First-principles data

At the vdW-DF3-opt2 level, Hf2GaSb3 (No. 115) (pressurized to 1.5 GPa) shows an average DOS within approximately ±0.2 eV of the Fermi level of 0.381 states/eV per atom.